DFT results

r²SCAN run on LiPdGa₂ (Fm-3m), +2.4% biaxial strain in (001), no Poisson relaxation finished: N(E) within ~0.2 eV of EF = 0.242 states/eV per atom, average electron speed at the Fermi level = 10.54 10⁵ m/s, strain energy per atom = 9.487 meV atom⁻¹, average in-plane stress (σxx + σyy)/2 (tensile > 0) = 4.344 GPa
GGA-PBEsol run on Co₂NiSi₆ (P-3m1), biaxially strained by -1% in the (0001) plane finished: N(E) within ~0.2 eV of EF = 0.214 states/eV per atom, strain energy per atom = 3.177 meV atom⁻¹, average in-plane stress (σxx + σyy)/2 (tensile > 0) = -4.188 GPa
GGA-PBEsol run on Pt₆HgSn (R-3m) finished: N(E) within ~0.2 eV of EF = 0.524 states/eV per atom
LDA run on PdTaNbSe6, sheet, +4.8% biaxial strain in its plane finished: N(E) within ~0.2 eV of EF = 0.166 states/eV per atom, average in-plane stress σ2D (+ tensile, − compressive) = 3.931 N/m